Calculated properties

| Compound | Symmetry | Method | Bulk modulus B [GPa] |
|---|---|---|---|
| Cu3CoSc4 | P4/mmm, tetragonal | SevenNet-l3i5 (machine-learned potential) | 104 |
| AlCuCo4Ni6 | Imm2, orthorhombic | MACE-MPA-0 (machine-learned potential) | 189 |
| Ni6In2Sn3Sb | Pmm2 | r2SCAN meta-GGA | 122 |
| PtNi2IrSc2 | C2/m, monoclinic | r2SCAN meta-GGA | 188 |